Simulation summary

Al$_{3}$MoN$_{6}$W$_{2}$ (P3m1, trigonal), neutral V$_\text{W}$ defect (site 1 of 2), 48-atom supercell, referenced to the pure elements
functional: PET-OMat-S (machine-learned potential)
E$_{f}$: 1.67 eV

MgSrZn (P4/nmm, tetragonal), (100) slab, 9.0-Å-thick slab
functional: DFT-r2SCAN
remark: doubtful
electronic density of states near the Fermi level (within about 0.2 eV): 0.730 states/eV per atom

Cu$_{4}$PdZn$_{5}$, (110)-oriented slab, about 8 Å thick, with magnesium in place of the outermost zinc
functional: DFT-PBEsol
⟨d$_{NN}$⟩: 2.523 Å
thickness between the outermost atoms: 7.492 Å
nearest-neighbour separation between a substitutional atom and the host film: 2.657 Å

AlAs$_{2}$In$_{7}$P$_{6}$ (R3m, rhombohedral), neutral Al$_\text{In}$ defect (site 7 of 7), 48-atom supercell, referenced to the pure elements
functional: PBEsol+D3
remark: doubtful: it includes the strain energy of another functional's geometry
E$_{f}$: -0.61 eV

AsPSc$_{2}$ (R$\bar{3}$m, rhombohedral), (11$\bar{2}$0) slab, 7.5-Å-thick slab
functional: SCAN+rVV10
electronic density of states near the Fermi level (within about 0.2 eV): 0.111 states/eV per atom

HfSi2, (0001) film, about 11 Å thick, with Nb for the outermost Hf
functional: DFT-HSE06
electronic density of states near the Fermi level (within about 0.2 eV): 0.451 states/eV per atom

Nb$_{6}$RhW (I4/mmm, tetragonal), (100) slab, 9.1-Å-thick slab
functional: DFT-r2SCAN
theoretical band gap: 0.00 eV

Ru4NiAl2Ge3 (Cm)
functional: r2SCAN+rVV10
electronic density of states near the Fermi level (within about 0.4 eV): 0.372 states/eV per atom